First-principles data

| Compound | Symmetry | Method | Result |
|---|---|---|---|
| VRuIr6 | No. 123 | r²SCAN | lattice constant a 5.403 Å; lattice constant c 3.818 Å |
| NaAsS2 | No. 9 | r²SCAN | lattice constant a 12.60 Å; lattice constant b 5.759 Å; lattice constant c 5.635 Å |